With GGA-PBEsol, we obtain for Cs₂PbF₆ (P-3m1) (at 3 GPa) a static k value of 6.5.